crystal	space group	case	method	Se off-centering distance d_off [Å]
zinc-blende GaAs	-	As-site Se, charge +1	DFT (r2SCAN)	0.00
Si-I	-	Se substitutional, charge +2	DFT (r2SCAN)	0.01
diamond-cubic Ge	Fd-3m	Se on Ge's site, charge +1, 1 unpaired electron	DFT (r2SCAN)	0.01
cubic BAs	F-43m	Se on As's site, charge +1	DFT (r2SCAN)	0.00